First-principles data

When C12H11N3O5 in #4 is calculated with r²SCAN+rVV10, the bulk over shear modulus is 2.71, the longitudinal sound speed is 3.78 km/s, the transverse sound speed is 1.88 km/s, the mean sound speed is 2.11 km/s, the Debye temperature is 299 K and the minimum lattice thermal conductivity is 0.95 W/(m K).